Simulation summary

Q: What does r2SCAN+rVV10 give for the band of the Si-O stretch of O bonded to Hf and Si (mixed with the C-C stretch of CH3 bonded to C; the higher in wavenumber of 2 such; one mode per cell) at the reacting site before the step (O)2Hf(NEtMe)2* + H2O → (O)2Hf(NEtMe)(OH)* + HNEtMe (earlier: Hf(NEtMe)4 binds at O-H and loses NEtMe as HNEtMe, then the grafted group loses NEtMe as HNEtMe to another O-H) on amorphous SiO$_{2}$ with a surface OH density of 4.1 nm⁻² (cell area 1.5 nm²) (remark: such values missed their lab check in r2SCAN+rVV10; one small patch, and a learned potential made the glass)?
A: The harmonic wavenumber is 1065 cm-1.